compound	symmetry	case	method	remark	result
VSiGe	P3112	-	r2SCAN+rVV10	-	density of states within about 0.4 eV of the Fermi level 0.463 states/eV per atom
cubic Cr	No. 223	substitutional Co (12-fold site), substituted fraction x = 1/32	DFT (r2SCAN)	-	density of states within about 0.4 eV of the Fermi level 0.791 states/eV per atom
Pd2AuAg2In2	C2/m	neutral Pd-on-Au antisite, 28-atom cell	vdW-DF3-opt1	-	density of states within about 0.4 eV of the Fermi level 0.345 states/eV per atom
La6Pd12PtZn4	Amm2	middle pair	DFT-PBEsol	-	density of states within about 0.4 eV of the Fermi level 0.381 states/eV per atom; interaction energy of the pair (negative for attraction) 0.511 eV
monoclinic Ag2SbTe2Se	No. 8	-	DFT-PBEsol	-	density of states within about 0.4 eV of the Fermi level 0.586 states/eV per atom
trigonal Ti3W3Al2C4	No. 156	neutral C vacancy (site 4 of 4), calculated in a cell of 48 atoms	hybrid DFT (HSE06)	-	density of states within about 0.4 eV of the Fermi level 0.385 states/eV per atom
orthorhombic La2Pt3GaSi4	No. 21	-	WC	-	density of states within about 0.4 eV of the Fermi level 0.335 states/eV per atom
tetragonal Y2BiO2	No. 139	Al atom occupying a Bi lattice site, substituted fraction x = 1/5	DFT (r2SCAN)	-	density of states within about 0.4 eV of the Fermi level 0.232 states/eV per atom
cubic CaTa26C27	No. 225	-	DFT-PBEsol	-	density of states within about 0.4 eV of the Fermi level 0.293 states/eV per atom
BaAuAl6	P4/mmm	neutral Ba-on-Al antisite (5-fold site), 32-atom cell	HSE12s+SOC	-	density of states within about 0.4 eV of the Fermi level 0.282 states/eV per atom
tetragonal FeIn2O4	No. 141	-	LDA+U	doubtful: the run may have ended in a false, metastable or unconverged electronic or spin state	density of states within about 0.4 eV of the Fermi level 0.411 states/eV per atom; spin polarisation near the Fermi level -94.37 %
trigonal Hf2PdNi3Al2	No. 156	neutral Hf-on-Pd antisite defect, calculated in a cell of 32 atoms	r2SCAN+rVV10	-	density of states within about 0.4 eV of the Fermi level 0.492 states/eV per atom